Computed values

PBEsol gives A15 V₃Ir (+2.4% biaxial strain in the (110) plane) an energy relative to the unstrained cell of 20.31 meV/atom and a mean in-plane stress, positive in tension of 10.04 GPa.
r2SCAN-L predicts that Ni₅PdIn₂ (I4/mmm) has a net magnetic moment of 0.2 μB per atom.